Computed values

| Formula | Symmetry | Theory | Remark | Result |
|---|---|---|---|---|
| infinite-layer NdNiO2 | - | DFT (r2SCAN) | 4f moments left out | maximum on-site magnetic moment 0.98 μB; saturation magnetic polarisation Js 0.00 T; magnitude of the spin polarization at the Fermi level 0.00 %; energy of the lowest non-ferromagnetic order relative to the ferromagnetic state -65 meV per magnetic atom |
| NbO4Tc | #109 | DFT (r2SCAN) | - | V/N 11.3 Å³ per atom |
| BiCrGeO5 | #42 | r²SCAN+U+rVV10 | - | net magnetic moment μ 0.00 μB per atom |
| CaI4Li4Te | #156 | hybrid DFT (HSE06) | - | calculated bandgap energy 3.70 eV |
| AsRuTa | #62 | DFT (r2SCAN) | - | shear modulus 90 GPa; Young's modulus 242 GPa |
| AuDyPt | #62 | DFT (r2SCAN) | - | shear modulus 36 GPa; Young's modulus 98 GPa |
| B2FeMn2 | #127 | DFT (r2SCAN) | - | bulk modulus B0 222 GPa |
| CTi2Zr | #156 | DFT (r2SCAN) | - | net magnetic moment μ 0.00 μB per atom |
| GeSe4Te | #14 | r²SCAN+rVV10 | - | calculated bandgap energy 1.36 eV |
| AlFe7N2 | #225 | DFT (r2SCAN) | - | formation energy from the elements -0.10 eV per atom |
| PbMoO4 (lead molybdenum oxide) | #13 | DFT (r2SCAN) | - | net magnetic moment μ 0.00 μB per atom |
| Mn5Sc2 | #1 | DFT (r2SCAN) | - | density 5.14 g/cm³; formation energy with respect to competing phases 17 meV per atom; cohesive energy per atom 3.56 eV per atom; N(EF) 0.84 per eV per atom |
| (02-21)-oriented BiLa3S3 surface | #161 | r²SCAN+rVV10 | - | surface energy 0.80 J m-2 |
| TaFe2Rh | P4/mmm | DFT (r2SCAN) | - | density 12.02 g/cm³; formation energy with respect to competing phases 21 meV per atom; cohesive energy per atom 5.93 eV per atom; N(EF) 0.56 per eV per atom |
| BiAs (bismuth arsenide) | #166 | r²SCAN+rVV10 | - | V/N 28.7 Å³ per atom |
| Li4NbO5 | P-1 | hybrid DFT (HSE06) | the magnetic order is undecided | maximum on-site magnetic moment 0.60 μB; saturation magnetic polarisation Js 0.12 T; energy of the lowest non-ferromagnetic order relative to the ferromagnetic state 0.0 meV per magnetic atom |